Computed values

| formula | case | method | remark | ²H C_Q [MHz] | EFG tensor asymmetry |
|---|---|---|---|---|---|
| low-density a-InGaZnO4 (ρ = 5.24 g/cm³) | H atom (neighbours Ga at 1.58 Å (which has 3 O); nearest O at 2.61 and 2.85 Å) at an O vacancy holding one H (charge +1; as H on metal; the missing O was bonded to 2 Ga and 1 Zn; nearest metals Ga at 1.8 Å, Ga at 2.1 Å, Zn at 2.7 Å, In at 3.6 Å and In at 3.9 Å) | HSE06 on r2SCAN geometries | such values missed their lab check, which had only other elements; a learned potential made the glass | 0.084 | 0.06 |